Simulation summary

Compound & System & Theory & Remark & Result \\
\hline
TiN(001)/a-HfO$_{2}$/TiN(001) stack & added Al atom (bonded to 5 O at 1.84 to 1.92 Å; 2.6 Å into the amorphous HfO2 from the electrode's outer plane) at Al on N's site (2.6 Å into the amorphous HfO2 from the electrode's outer plane) in a stack & PBEsol ΔSCF on r2SCAN geometries & atoms' shifts narrowly missed their lab check; one small model of the interface; the stack has a lower, rebuilt form; includes a wider rearrangement of the stack; atoms move off their sites; the oxide's binding energies are probably too high & Al 2p binding energy relative to the Fermi level, calibrated to one measured line 75.34 eV \\
amorphous Al$_{2}$O$_{3}$ film between (111)-oriented platinum electrodes & Al atom (bonded to 5 O at 1.81 to 2.02 Å; 3.9 Å into the amorphous Al2O3 from the electrode's outer plane) in a stack & LAK ΔSCF on r2SCAN geometries & atoms' shifts narrowly missed their lab check; one small model of the interface; the oxide's binding energies are probably too high & Al 2p binding energy relative to the Fermi level, calibrated to one measured line 74.26 eV \\
pseudomorphic Al0.25Ga0.75N on GaN(0001) & mean line of the regular Al atoms inside the Al0.25Ga0.75N in a stack & PBEsol ΔSCF on HSE06 geometries & one small model of the interface; the alloy is an ordered stand-in & E$_{B}$(Al 2p) vs. GaN VBM, calibrated on one measured line 72.41 eV \\
Al2O3 on In0.5Ga0.5As(110) & mean line of the regular Al atoms inside the amorphous Al2O3 in a stack & HSE06 ΔSCF & one small model of the interface; the alloy is an ordered stand-in & E$_{B}$(Al 2p) vs. In$_{0.5}$Ga$_{0.5}$As VBM, calibrated on one measured line 75.54 eV \\
amorphous Al2O3 between TaN(001) electrodes with 4.8 more O per nm² & Al atom (bonded to 4 O at 1.74 to 1.82 Å; 3.0 Å into the amorphous Al2O3 from the electrode's outer plane) in a stack & LAK ΔSCF on r2SCAN geometries & atoms' shifts narrowly missed their lab check; one small model of the interface; the stack has a lower, rebuilt form; the oxide's binding energies are probably too high & Al 2p binding energy relative to the Fermi level, calibrated to one measured line 75.65 eV \\
a-HfO$_{2}$/a-SiO$_{2}$ MIM structure (TiN(001) electrodes, added O dose of 1.7 × 10¹⁴ atoms/cm²) & added Al atom (bonded to 5 O at 1.83 to 2.06 Å; 2.4 Å into the amorphous HfO2 from the electrode's outer plane) at Al on Hf's site (2.4 Å into the amorphous HfO2 from the electrode's outer plane) in a stack & r2SCAN ΔSCF & atoms' shifts narrowly missed their lab check; one small model of the interface; includes a wider rearrangement of the stack; the oxide's binding energies are probably too high & Al 2p binding energy relative to the Fermi level, calibrated to one measured line 75.29 eV \\
non-crystalline Al$_{2}$O$_{3}$ layer over a non-crystalline InGaZn$_{4}$O$_{7}$ underlayer & mean line of the regular Al atoms inside the amorphous Al2O3 in a stack & r2SCAN ΔSCF on HSE06 geometries & one small model of the interface & Al 2p core-electron binding energy (CEBE) relative to E$_{v}$ of amorphous InGaZn$_{4}$O$_{7}$, after one-point calibration to experiment 72.86 eV \\
Al$_{2}$O$_{3}$ on InAs(001) with In termination & mean line of the regular Al atoms inside the amorphous Al2O3 in a stack & PBEsol ΔSCF on HSE06 geometries & one small model of the interface & E$_{B}$(Al 2p) vs. InAs VBM, calibrated on one measured line 74.34 eV \\
amorphous Al2O3 on monolayer MoS2 & mean line of the regular Al atoms inside the amorphous Al2O3 in a stack & HSE06 ΔSCF on HSE06+D3(BJ) geometries & one small model of the interface & core-level Al 2p binding energy (from the valence band maximum of monolayer MoS2, calibrated to one measured line) 72.83 eV \\
Ti$_{3}$AlC(001)/a-HfO$_{2}$/Ti$_{3}$AlC(001) stack & Al atom (bonded to 8 Ti at 2.75 to 3.11 Å and 2 Hf at 3.01 to 3.22 Å; in the electrode's outer plane) in a stack & r2SCAN ΔSCF & atoms' shifts narrowly missed their lab check; one small model of the interface; the stack's own moments are left out & Al 2p binding energy relative to the Fermi level, calibrated to one measured line 71.90 eV \\
orthorhombic Hf$_{0.5}$Zr$_{0.5}$O$_{2}$ capacitor with TiN(111) electrodes and an excess of 5.6 oxygen atoms per nm² & added Al atom (bonded to 2 O at 1.85 to 2.11 Å, 2 N at 1.95 to 2.04 Å and 1 Ti at 2.96 Å; in the electrode's outer plane that the polarization points towards) at Al on N's site (in the electrode's outer plane that the polarization points towards) in a stack & PBEsol ΔSCF on r2SCAN geometries & atoms' shifts narrowly missed their lab check; one small model of the interface; the oxide has a head-to-head domain wall; includes a wider rearrangement of the stack; atoms move off their sites; the oxide's binding energies are probably too high & Al 2p binding energy relative to the Fermi level, calibrated to one measured line 74.34 eV \\
Mo(110)/amorphous Al$_{2}$O$_{3}$/Mo(110) with an excess of 6.2 O atoms nm⁻² & mean line of the regular Al atoms 3 to 5.5 Å from the metal in the amorphous Al2O3 in a stack & LAK ΔSCF on r2SCAN geometries & one small model of the interface; the stack has a lower, rebuilt form; the oxide's binding energies are probably too high & Al 2p binding energy relative to the Fermi level, calibrated to one measured line 75.43 eV \\
amorphous Al2O3 between TiN(001) electrodes with 5.2 more O per nm² & added Al atom (bonded to 5 O at 1.84 to 2.02 Å and 1 N at 2.04 Å; 2.0 Å into the amorphous Al2O3 from the electrode's outer plane) at Al on Ti's site (2.0 Å into the amorphous Al2O3 from the electrode's outer plane) in a stack & PBEsol ΔSCF on r2SCAN geometries & atoms' shifts narrowly missed their lab check; one small model of the interface; the stack has a lower, rebuilt form; includes a wider rearrangement of the stack; atoms move off their sites; the oxide's binding energies are probably too high & Al 2p binding energy relative to the Fermi level, calibrated to one measured line 74.34 eV \\
SiO2 on the polar faces of Al0.25Ga0.75N & mean line of the regular Al atoms inside the Al0.25Ga0.75N in a stack & r2SCAN ΔSCF on HSE06 geometries & one small model of the interface & E$_{B}$(Al 2p) vs. Al$_{0.25}$Ga$_{0.75}$N VBM, calibrated on one measured line 72.07 eV \\
SnO(001) with an amorphous Al$_{2}$O$_{3}$ overlayer & mean line of the regular Al atoms inside the amorphous Al2O3 in a stack & r2SCAN ΔSCF on HSE06+D3(BJ) geometries & one small model of the interface & E$_{B}$(Al 2p) vs. SnO VBM, calibrated on one measured line 75.36 eV \\
amorphous Al$_{2}$O$_{3}$ film between (0001)-oriented ruthenium electrodes & Al atom (bonded to 4 O at 1.74 to 1.77 Å; 4.4 Å into the amorphous Al2O3 from the electrode's outer plane) in a stack & PBEsol ΔSCF on r2SCAN geometries & atoms' shifts narrowly missed their lab check; one small model of the interface; the stack has a lower, rebuilt form; the oxide's binding energies are probably too high & Al 2p binding energy relative to the Fermi level, calibrated to one measured line 75.07 eV \\
Al$_{2}$O$_{3}$ on (0001)-oriented GaN & mean line of the regular Al atoms inside the amorphous Al2O3 in a stack & r2SCAN ΔSCF on HSE06 geometries & one small model of the interface; the glass has partly ordered & E$_{B}$(Al 2p) vs. GaN VBM, calibrated on one measured line 73.52 eV \\
Al2O3 on Ga-terminated GaAs(001) & mean line of the regular Al atoms inside the amorphous Al2O3 in a stack & HSE06 ΔSCF & one small model of the interface & E$_{B}$(Al 2p) vs. GaAs VBM, calibrated on one measured line 74.70 eV \\
amorphous Al2O3 between W(110) electrodes & mean line of the regular Al atoms 3 to 5.5 Å from the metal in the amorphous Al2O3 in a stack & PBEsol ΔSCF on r2SCAN geometries & one small model of the interface; the stack has a lower, rebuilt form; the oxide's binding energies are probably too high & Al 2p binding energy relative to the Fermi level, calibrated to one measured line 75.40 eV \\
Al$_{2}$O$_{3}$ on InP(001) with In termination & mean line of the regular Al atoms inside the amorphous Al2O3 in a stack & PBEsol ΔSCF on HSE06 geometries & one small model of the interface & E$_{B}$(Al 2p) vs. InP VBM, calibrated on one measured line 73.84 eV \\
non-crystalline HfO$_{2}$ layer over a non-crystalline InGaZnO$_{4}$ underlayer & added Al atom (bonded to 4 O at 1.74 to 1.82 Å; 6.4 Å into the amorphous InGaZnO4 from the interface) at Al on Ga's site with added H (charge +1; 6.1 Å into the amorphous InGaZnO4 from the interface) in a stack & HSE06 ΔSCF & atoms' shifts narrowly missed their lab check; one small model of the interface & Al 2p core-electron binding energy (CEBE) relative to E$_{v}$ of amorphous InGaZnO$_{4}$, after one-point calibration to experiment 72.16 eV \\
Al-doped HfO2/SiO2 on Si(001) & Al atom (bonded to 5 O at 1.80 to 2.06 Å; 1.7 Å into the amorphous HfO2 from the SiO2/HfO2 interface nearest the channel's upper face) in a stack & r2SCAN ΔSCF on HSE06 geometries & atoms' shifts narrowly missed their lab check; one small model of the interface; a final state kept from drawing electrons into an empty level & Al 2p binding energy relative to the Si valence band maximum, calibrated to one experimental peak 75.36 eV \\
non-crystalline Al$_{2}$O$_{3}$ layer over a non-crystalline InGaZnO$_{4}$ underlayer & mean line of the regular Al atoms inside the amorphous Al2O3 in a stack & HSE06 ΔSCF & one small model of the interface & Al 2p core-electron binding energy (CEBE) relative to E$_{v}$ of amorphous InGaZnO$_{4}$, after one-point calibration to experiment 71.78 eV \\
non-crystalline Al$_{2}$O$_{3}$ layer over a non-crystalline Si$_{3}$N$_{4}$ underlayer & mean line of the regular Al atoms inside the amorphous Al2O3 in a stack & HSE06 ΔSCF & one small model of the interface & Al 2p core-electron binding energy (CEBE) relative to E$_{v}$ of amorphous Si$_{3}$N$_{4}$, after one-point calibration to experiment 74.36 eV \\
Al2O3 on 4H-SiC(0001) & mean line of the regular Al atoms inside the amorphous Al2O3 in a stack & HSE06 ΔSCF & one small model of the interface & binding energy of the aluminum 2p core level from the top of the 4H-SiC valence band, calibrated using one experimental line 74.03 eV \\
Al$_{2}$O$_{3}$-on-silicon system with (001) substrate orientation & mean line of the regular Al atoms inside the amorphous Al2O3 in a stack & r2SCAN ΔSCF on HSE06 geometries & one small model of the interface & Al 2p binding energy relative to the Si valence band maximum, calibrated to one experimental peak 75.07 eV \\